Simulation summary

At the rVV10 level, C12H4Br4O2 (space group P21/c, no. 14) (under 4 GPa) shows a minimum optical phonon frequency ω_min at the Γ point (imaginary modes negative) of 47.81 cm^-1.

According to MACE-MPA-0 (machine-learned potential), Ti3CoIr2Si3 (space group P3m1, no. 156) has a minimum optical phonon frequency ω_min at the Γ point (imaginary modes negative) of 22.19 cm^-1.

At the MACE-MPA-0 (machine-learned potential) level, Nb2Si3C5 (space group I-4m2, no. 119) shows a minimum optical phonon frequency ω_min at the Γ point (imaginary modes negative) of 67.77 cm^-1.

At the PET-OMAD-S (machine-learned potential) level, MgYAu2 (space group P4/mmm, no. 123) shows a minimum optical phonon frequency ω_min at the Γ point (imaginary modes negative) of 62.24 cm^-1.

According to HISS, BaPbO2 (space group P4/mmm, no. 123) has a minimum optical phonon frequency ω_min at the Γ point (imaginary modes negative) of -293.7 cm^-1.

According to PET-OMat-S+D3(BJ) (machine-learned potential), RbLiSe (space group P4/nmm, no. 129) (+2.4% strain applied along the [100] axis) has a minimum optical phonon frequency ω_min at the Γ point (imaginary modes negative) of 69.98 cm^-1.

According to GGA-PBEsol, Ga2SSe2 (space group Cc, no. 9) has a minimum optical phonon frequency ω_min at the Γ point (imaginary modes negative) of 55.58 cm^-1, a mean high-frequency relative permittivity of 7.331 and a directionally averaged long-wavelength refractive index of 2.708.

According to HSE06 hybrid DFT, WNi (space group Pmma, no. 51) has a minimum optical phonon frequency ω_min at the Γ point (imaginary modes negative) of 40.41 cm^-1.

At the PET-MAD-S 1.6 (machine-learned potential) level, Ba3Zn4Ge2 (space group C2/m, no. 12) shows a minimum optical phonon frequency ω_min at the Γ point (imaginary modes negative) of 48.10 cm^-1.

At the GGA-PBEsol level, Hf6NO (space group R-3, no. 148) shows a minimum optical phonon frequency ω_min at the Γ point (imaginary modes negative) of 90.16 cm^-1.

According to PET-OMat-S (machine-learned potential), Rb3VSeTe3 (space group R3m) has a minimum optical phonon frequency ω_min at the Γ point (imaginary modes negative) of 33.99 cm^-1.

According to PET-OMat-S (machine-learned potential), Y2Hf3ScRh6 (space group I4mm, no. 107) has a minimum optical phonon frequency ω_min at the Γ point (imaginary modes negative) of 54.74 cm^-1.